Simulation summary

AlSc₁₇Cu₁₈O₃₆ in P3̄m1, element: Al; r²SCAN, harmonic; r2SCAN rms vibrational amplitude of Al per Cartesian direction at 298 K: 0.068 Å